Computed values

When the (100) surface of Ga3P2As (Imm2) (5.8 Å film) is calculated with GGA-PBEsol, the IP is 5.26 eV.
We ran r²SCAN on the neutral silicon vacancy (VSi) in NbAlCSi (R3m) (28-atom cell) and found that its density of states within about 0.4 eV of the Fermi energy is 0.312 states/eV per atom.
We ran GGA-PBE on L12 Pt3Sc(111) (4.6 Å film) and found that its average nearest-neighbor distance is 2.765 angstrom, its film thickness t from the outermost nuclear positions is 2.267 angstrom and its minimum nearest-neighbour distance is 2.765 angstrom.
When substitutional zirconium on the hafnium site (ZrHf) (site 2 of 4) in TiHf4C2N3 (Cm) (1 in 12) is calculated with GGA-PBEsol, the density of states within about 0.4 eV of the Fermi energy is 0.253 states/eV per atom.